Simulation summary

free-standing rutile (P42/mnm) GeO$_2$(101) slab with 6 cation layers, 2×1 surface cell, 46 Å², top and bottom faces each with 1 substitutions of 2 F for one O by r2SCAN+rVV10 (remark: not checked against measurements) → surface stress along the cell's 8.81 Å edge (positive if tensile) -1.80 N/m, surface stress perpendicular to the cell's 8.81 Å edge (positive if tensile) 0.95 N/m, magnitude of the shear surface stress along the cell's 8.81 Å edge 0.83 N/m